Computed values

1. amorphous oxide of In and Zn in the atomic ratio 1:1, Zn atom (bonded to 4 O at 1.90 to 2.06 Å), sample 5, generated by quenching, no defect introduced: r2SCAN with semicore states (remark: such values missed their lab check; a learned potential made the glass) C_Q(⁶⁷Zn) -24.9 MHz
2. fluorinated monoclinic HfO2(-111), with 18.3 F per nm², reaction Hf* + 4 F* + 2 Hacnac(g) → Hf vacancy + HfF2(acnac)2(g) + 2 HF(g) (acnac = 4-iminopent-2-en-2-olate) at a top Hf atom (originally bonded to 6 F; already out on the surface, 6.3 Å from its lattice site), in a rebuilt form of the surface, 1.31 nm² cell: HSE06-D3(BJ)//r2SCAN+rVV10 (remark: r2SCAN+rVV10 missed its lab check on which materials etch; the surface has many rebuilt forms, and lower ones may exist; the surface is metastable, as it has a lower form) overall reaction energy, normalized per atom removed 2.20 eV
3. amorphous Ga-Zn oxide (Ga:Zn = 1:1), O atom (bonded to 2 Ga and 2 Zn; 2.84 Å from the defect) at an O vacancy holding two H (charge 0; as two H on metals; the missing O was bonded to 1 Ga and 2 Zn; nearest metals Ga at 1.8 Å, Zn at 2.0 Å, Zn at 2.1 Å, Zn at 2.8 Å and Zn at 3.7 Å): r²SCAN (remark: not checked against measurements; a learned potential made the glass; with the core hole its sign may differ) initial-state chemical shift of the O 1s binding energy from its mean in the defect-free film 0.81 eV, initial-state chemical shift of the O 1s XPS binding energy from the same atom's defect-free value 0.28 eV
4. 4H-SiC, Ga–Mg complex (Ga_Si–Mg_Si), lowest-energy structure taken separately for each charge: HSE06 (remark: the pair may not be bound; not checked against measurements) relaxation volume for q = -2, EF at the VBM 12.5 Å³, charge-state -2 relaxation volume, Fermi level pinned to the conduction band edge 11.8 Å³, change in formation energy per unit tensile biaxial strain in the (001) plane for charge state -2 with the Fermi level at the valence band maximum -334 meV/%, dE_f/dε for uniaxial stress ∥ [100] (ε > 0 in tension, q = -2, EF = E_VBM, min. over orientations) -137 meV/%, upper limit over orientations of the formation energy vs. tensile strain slope, uniaxial stress along [100], charge -2, Fermi energy at the valence band edge -130 meV/%